First-principles data

crystal; symmetry; method; calculated bandgap energy [eV]
Rb3IrO2; Pnnm; HSE06; 2.65
Ca2SiO3Cl2; I4/m; r²SCAN; 5.94
NaZn3(CO3)4; R32; HSE06; 0.00
C13H13AgN4O3S; P-1; r²SCAN+rVV10; 1.85
Cs3Y2Br9; R-3c; HSE06; 5.09
H2TeO4; P21/c; HSE06; 3.84
RuS3O9; Cc; HSE06; 2.78
Li2ZrTiRh2Sn2; P-4m2; HSE06; 1.54